Task: estimate the rev-vdW-DF2 on r2SCAN+rVV10 geometries result for one H2 molecule on free-standing monolayer 1H-WS2 with a vacancy of one W and three of its S neighbours (cut from the upper face) (remark: r2SCAN+rVV10 missed its lab check on the few such cases measured; the defect has reconstructed, with an atom moved to another site; one such state, which may not be the lowest).
Answer: reaction energy for dissociative chemisorption from the gas phase -0.44 eV

Q: What does HSE06-D3(BJ) on r2SCAN+rVV10 geometries give for a single O$_2$ molecule on freestanding single-layer 1H-MoS$_2$ with a one-ring pore removing three Mo and three S columns (remark: r2SCAN+rVV10 missed its lab check on the few such cases measured; the empty sheet may be in a higher spin state; one such state, which may not be the lowest)?
A: The reaction energy for dissociative chemisorption from the gas phase is -6.92 eV.